D019 Co3Pt by r²SCAN → bulk modulus B 230 GPa
monoclinic Cs24Pr7YO24 (Cm) by r²SCAN0 → cell volume per atom 28.1 A^3/atom
cubic Nb6RuPd (Pm-3) by r²SCAN → formation energy from the elements -0.20 eV per atom
MnCr2Se4 (C2/m), (010) surface by r²SCAN → ΔE_ads(COOH) at the r²SCAN level -0.87 eV, ΔE_ads(HCOO) at the r²SCAN level -1.78 eV, r2SCAN adsorption energy difference (COOH minus HCOO) 0.907 eV